First-principles data

Formula  Space group  System  Functional  Remark  Result
4H-SiC  P63mc  P on C's site, on the 2a site with 4 Si neighbours at a mean 1.89 Å  r2SCAN with HSE06 band edges  a further charge may be stable; this method missed its lab check  most positive thermodynamically stable charge state 1 e; q_min (lowest stable charge state) 0.00 e
gaseous In(O2CH)3  -  name: tris(formato)indium  ωB97M-V without VV10//ωB97X-D3(BJ)  not checked against measurements  mean static electronic polarisability 11.9 Å3
carbon-doped oxide (SiCOH) with one CH3 per Si (amorphous Si22C22O33H66 model)  -  reaction Si-O + HCl → Si-Cl + H-O of one molecule with one Si-O bond, one bond chosen as representative, 1.61 Å long, coordination 3 O + 1 C at the attacked Si and 2 Si at the leaving O, angle at that O 149°  r2SCAN on r2SCAN+rVV10 geometries  barely checked against measurements; the glass is a bond-switching model; probably about 0.2 eV too low, to judge by coupled cluster on molecules  energy of the transition state with respect to the separated reactants (free molecule and glass) 1.54 eV; activation energy Ea from the lowest-energy pre-reaction state at the bond 1.82 eV
single Mn adatom on a free-standing pristine 1H-MoSe2 monolayer  -  at the energy maximum along the penetration reaction coordinate  r2SCAN+rVV10  -  structural deformation energy of the sheet 2.63 eV
Cu(111) at a terrace loading of 1.1 H/nm²  -  etch step *Cu + *H → CuH(g) (the Cu is an adatom, and takes H from the terrace), 0.88 nm^2 surface supercell  RPBE//r2SCAN+rVV10  not checked against measurements; a higher saddle may lie on the way  E_act 0.24 eV; effective barrier including desorption, defined as the largest rise from any state to a later state 1.77 eV
amorphous In-Zn oxide (In:Zn = 5:1)  -  In atom (with a share of the trapped electrons; neighbours O at 2.10, 2.19, 2.32, 2.34 and 2.47 Å; nearest metal In at 2.84 Å; 2.22 Å from the defect) at an O vacancy (charge 0; the missing O was bonded to 4 In; nearest metals In at 2.1 Å, In at 2.2 Å, In at 2.6 Å, In at 2.7 Å and Zn at 3.3 Å)  LAK ΔSCF on r2SCAN geometries  not checked against measurements; a learned potential made the glass; the structure isn't a minimum in HSE06  In 3d XPS binding energy shift vs. the mean over In atoms in the defect-free film -0.23 eV
the gas-phase oxidative addition Ir(acac)(cod) + H2O → IrH(acac)(cod)(OH)  -  acac: acetylacetonate, cod: 1,5-cyclooctadiene  transition-state theory with Eckart tunneling on PW6B95-D3(BJ)//ωB97X-D3(BJ)  the same calculation in ωB97M-V missed its lab check on rates; may be far slower at low pressure  log10 of the high-pressure-limit rate constant (cm³ molecule⁻¹ s⁻¹) at 100 °C -34.1; log10 of the high-pressure-limit rate constant (cm³ molecule⁻¹ s⁻¹) at 200 °C -29.8; log10 of the high-pressure-limit rate constant (cm³ molecule⁻¹ s⁻¹) at 300 °C -27.0; log10 of the high-pressure-limit rate constant (cm³ molecule⁻¹ s⁻¹) at 400 °C -24.9
aqueous [Al(C6H6O7)(H2O)3]⁺ ion  -  octahedral, singlet, ligand bound by 1 alcohol OH and 2 carboxyl O, protonated at carboxyl O and coordinated alcohol O; ligand, in any protonation state: citrate  B3LYP-D4/C-PCM with no outer waters  -  O–H bond length for the most positively charged H 0.972 Å; zero-point energy correction 547.2 kJ mol⁻¹; CN(Al) 6
gaseous C4H3O (SMILES [c]1ccoc1)  -  -  ωB97M-V//ωB97X-D3(BJ)  not checked against measurements  adiabatic electron affinity 1.67 eV
adsorbate-free α-Al2O3(0001)  -  ordered monolayer of the carboxylic acid C5H10O2 (R-COOH → RCOO* + H*, R = butyl, H* on a surface anion), molecules packed at 2.56 per nm², 1 to a cell  BEEF-vdW on rev-vdW-DF2 geometries  this kind of calculation missed its lab check; such changes were mostly too negative  coating-induced vacuum level shift without band bending -0.91 eV
Ru(0001), with a quarter layer of O in hcp hollows (2×2)  -  C atom (in C2H5; bonded to 3 H and C) of the adsorbed product of the step ZnEt2 → ZnEt* + Et*, coverage 0.99 per nm²  r2SCAN ΔSCF on r2SCAN+rVV10 geometries  its lab check passed, but had no case like this; the product may have lower forms  C 1s binding energy (referenced to the Fermi level, calibrated to one measured line) 284.35 eV
dissociative electron ionisation of an isolated H2O molecule giving neutral OH, H⁺ and 2 outgoing electrons  -  -  r2SCAN-D4//ωB97X-D3(BJ)  not checked against measurements  0 K thermochemical limit for the reaction 18.47 eV
amorphous In-Ga-Zn oxide (In:Ga:Zn = 1:3:2)  -  In atom (neighbours O at 2.03, 2.03, 2.04 and 2.09 Å; nearest metal Zn at 2.91 Å; 4.6 Å from the defect) at an O vacancy (charge +1; the missing O was bonded to 2 Ga and 1 Zn; nearest metals Ga at 1.9 Å, Ga at 1.9 Å, Zn at 2.8 Å, Ga at 3.2 Å and Ga at 3.3 Å)  HSE06 on r2SCAN geometries  a learned potential made the glass; this form is never the stable one in HSE06  s-channel spin population in the atom's projector augmented-wave sphere 0.002 electrons; α minus β p-electron population in the atom's PAW sphere 0.003 electrons; d component of the site-projected spin magnetisation (PAW sphere) 0.001 electrons
gaseous SnH3(SH)⁻  -  doublet, anion of: trihydrido(sulfanyl)tin  ωB97X-D3(BJ)  -  θ_max(H–Sn–S) 158 degrees
dried amorphous SiO2, with strained, exposed Si and 1.4 free OH per nm²  -  surface Si atom (bonded to 3 O, and to O of the adsorbate; 1.3 Å below the adsorbate-free surface's top heavy atom) beside reacted CO2 (inserted into a surface Si-O bond), coverage 0.69 per nm²  r2SCAN+rVV10  one small patch, and a learned potential made the glass; the surface is metastable, as it has a lower form; other products may be lower  shortest Si–O bond length 1.59 Å; longest Si–O bond length 1.64 Å; surface–adsorbate Si–O bond length 1.66 Å
gas-phase dissociation HfCp(OH)2 → Hf(OH)2 + Cp  -  -  ωB97M-V//ωB97X-D3(BJ)  not checked against measurements  ΔE_diss(0 K) 4.14 eV
isolated neutral V–Pd atom pair  -  b = 0 trajectory on the lowest electronic state found, as a function of relative translational energy  scalar-relativistic ωB97M-V  not checked against measurements  internuclear separation at closest approach for E = 1000 eV 0.598 Å; internuclear separation at closest approach for E = 3000 eV 0.4142 Å
gas-phase dissociative ionization e⁻ + W(CO)4(NCMe) → W(CO)4⁺ + MeCN + 2 e⁻  -  NCMe: acetonitrile  ωB97M-V//ωB97X-D3(BJ)  not checked against measurements; far from the other functionals  0 K thermochemical limit for the reaction 9.38 eV
hydroxylated m-HfO2(-111) with terminal and bridging OH coverages of 2.3 and 2.3 nm⁻²  -  surface Hf atom (bonded to 7 O, and to Cl of the adsorbate; 1.8 Å below the adsorbate-free surface's top heavy atom) beside intact adsorbed ZrCl4, adsorbate coverage of 0.76 per nm²  PBEsol ΔSCF on r2SCAN+rVV10 geometries  its lab check passed, but had no case like this; at best metastable, as a reacted form is lower; a bond of the surface opens; less sure for a transition metal in a compound  Hf 4f7/2 binding energy shift relative to the substrate peak 0.10 eV
Si–N bond-breaking reaction between HF2⁻ and a cluster mimicking silicon nitride (Si(NH2)2F-NHSiH3) under aqueous conditions  -  associative attack at 1 molar etchant, with 2 more water molecules included explicitly  r2SCAN-D4/SMD//B3LYP-D4  this method missed its lab check; the change with temperature is unreliable; probably overstates the barrier, as another protonated group would leave first; ωB97M-V's Si-N barriers are far below those from measured etch rates  base-10 logarithm of the per-bond Eyring rate in s⁻¹ at 80 °C and an etchant concentration of 1 mol L⁻¹ 4.3
vitreous Al2SiO5  -  reaction Si-O + HF → Si-F + H-O of one molecule with one Si-O bond, for a representative 1.7 Å bond between the Si under attack (bound to 4 O) and the leaving-group O (bound to 2 Si and 1 Al, at 92° and 139° to the bond)  r2SCAN on r2SCAN+rVV10 geometries  barely checked against measurements; a learned potential made the glass; other bonds change too; probably about 0.2 eV too low, to judge by coupled cluster on molecules; the search is unsure in glasses with a metal; includes a lasting rearrangement of the glass  energy of the transition state with respect to the separated reactants (free molecule and glass) 1.22 eV
HfCp(NMe2)3 adsorbed on Si(111), with one CH3 on each top Si atom  -  adsorbed without dissociation, 0.87/nm²  r2SCAN+rVV10  -  total Bader charge summed over the adsorbate atoms, net of nuclear charge 0.00 e; adsorption-induced change in vacuum level, ΔE_vac -0.03 eV
amorphous Si3N4 film surface with NH2 and NH site densities of 4.3 and 4.3 nm⁻², respectively  -  reaction [C5H9O2]* + MoO2Cl2 → Cl* + [C5H9O2]MoO2Cl at a full inhibitor layer of pivalic acid (bound by tBuCOOH + NH2* → C5H9O2* + NH3; 3.4 per nm²), in-plane cell area 1.16 nm², pressure of the gas 10 Pa  transition-state theory on HSE06-D3(BJ)//r2SCAN+rVV10  not checked against measurements; a higher saddle may lie on the way; an unconfirmed saddle; its edge-sharing tetrahedra may be unusually reactive; one patch of a glass that a learned potential made; the slab has a lower form; with estimated vibrations  activation energy of the reaction from the adsorbed state, from the local Arrhenius slope at 400 °C 2.35 eV; log k (base 10, k in s⁻¹) for the surface reaction from the adsorbed state at 400 °C -5.2; log10 of the reactive sticking probability at 400 °C -19.7
bare W(110)  -  H2O adsorbed on a full inhibitor layer of hexanethiol (bound by HexSH → C6H13S* + ½ H2; 6.1 per nm²), 1.48 nm² cell  r2SCAN+rVV10  this method missed its lab check on layers' densities and losses; includes a rearrangement of the surface; the reference surface relaxed to a lower form  adsorption energy of the intact molecule, negative when bound -0.16 eV
NiCl2(10-14) with one added NiCl2 unit  -  reaction Ni(CO)2* + 2 Cl* → NiCl2(CO)2(g) at the added Ni atom (originally bonded to 4 Cl), 1.44 nm² cell  HSE06-D3(BJ)//r2SCAN+rVV10  not checked against measurements  etch product desorption energy 1.20 eV
O vacancy with added N near the amorphous SiO2/amorphous InGaZnO4 interface  -  6.4 Å into the a-InGaZnO4 from interface 1  HSE06  one site in one model; a metastable level; the glass itself may hold the carrier; includes a wider rearrangement of the stack; this method missed its lab check  (+2/+1) charge transition level above the a-InGaZnO4 VBM 2.46 eV; (+1/0) charge transition level above the a-InGaZnO4 VBM 2.07 eV
amorphous-phase InGaZnO4  -  In atom (bonded to 5 O; 3.04 Å from the defect) at interstitial H (charge +1; as a hydroxyl; nearest metals In at 2.5 Å, Ga at 2.6 Å, Ga at 2.7 Å, Zn at 2.7 Å and In at 3.0 Å)  r²SCAN  such values missed their lab check, which had only other elements; a learned potential made the glass  QCC C_Q for In-115 -229 MHz; quadrupolar asymmetry parameter ηQ 0.60
indium gallium oxide (amorphous, 1 In per 5 Ga)  -  O atom (bonded to 3 Ga; 2.58 Å from the defect) at an O vacancy (charge 0; the missing O was bonded to 3 Ga; nearest metals Ga at 1.5 Å, Ga at 1.6 Å, Ga at 2.2 Å, Ga at 3.5 Å and Ga at 3.9 Å)  r²SCAN  not checked against measurements; a learned potential made the glass; with the core hole its sign may differ  O 1s XPS binding energy shift (initial-state approximation) referenced to the mean of all O sites in the defect-free film 1.15 eV; initial-state O 1s core-level binding energy shift relative to the same atom in the defect-free structure 0.39 eV
Cu2O(100) with bridging OH at an areal density of 5.6/nm², standing in for copper's native oxide  -  reaction O-H* + SiMe3(NMe2) → O-SiMe3* + HNMe2 (SiMe3(NMe2) = (dimethylamino)trimethylsilane), in-plane cell area 1.43 nm², pressure of the gas 10 Pa  transition-state theory on optB88-vdW//r2SCAN+rVV10  r2SCAN+rVV10 missed its lab check on sticking probabilities  log10(r_net / s⁻¹) per site at 150 °C, competing reactions neglected 0.3; log10(r_net / s⁻¹) per site at 250 °C, competing reactions neglected -0.1; log10(r_net / s⁻¹) per site at 350 °C, competing reactions neglected -0.4; log10(r_net / s⁻¹) per site at 450 °C, competing reactions neglected -0.5
substrate-free SnO2 film (tetragonal rutile, P42/mnm) with (101) orientation and 6 layers of cations  -  NH substituted for O on both faces, 1 per face per 27 Å² cell  r2SCAN+rVV10  not checked against measurements  interlayer spacing between cation layers 1 and 2 (numbered from the surface, averaged over both faces) 2.615 Å; interlayer spacing between cation layers 2 and 3 (numbered from the surface, averaged over both faces) 2.665 Å; interlayer spacing between cation layers 3 and 4 (numbered from the surface, averaged over both faces) 2.647 Å
wurtzite Al0.75Sc0.25N with Ga on 50% of the cation sites  -  stress-free, one quasi-random Ga24Sc12Al12N48 cell, single domain  PBEsol  not checked against measurements  e33 1.68 C/m2; e31 -0.58 C/m2; e15 -0.28 C/m2; e31,f piezoelectric coefficient of a substrate-clamped film -1.38 C/m2
gallium zinc oxide (amorphous, 1 Ga per 2 Zn)  -  Zn atom (neighbours O at 1.93, 1.99 and 2.01 Å; nearest metal Zn at 2.69 Å; 2.11 Å from the defect) at an O vacancy holding one H (charge 0; as H on metal; the missing O was bonded to 1 Ga and 2 Zn; nearest metals Ga at 1.8 Å, Zn at 1.9 Å, Zn at 2.1 Å, Zn at 3.0 Å and Ga at 3.4 Å)  HSE06 on r2SCAN geometries  a learned potential made the glass; this form is never the stable one in HSE06  s-channel spin population in the atom's projector augmented-wave sphere 0.029 electrons; α minus β p-electron population in the atom's PAW sphere 0.043 electrons; d component of the site-projected spin magnetisation (PAW sphere) 0.019 electrons